| Formula | Symmetry | Functional | Result |
|---|---|---|---|
| GdY(PO$_{4}$)$_{2}$ | I$\bar{4}$m2 | r²SCAN | volume 12.2 Å³ per atom |
| Sm$_{2}$Rh$_{3}$Ge | R$\bar{3}$m | r²SCAN | interband ε2 (0.5 eV) 36; interband ε2 (0.75 eV) 45; interband ε2 (1 eV) 31; interband ε2 (1.25 eV) 35; interband ε2 (1.5 eV) 32; interband ε2 (2 eV) 25 |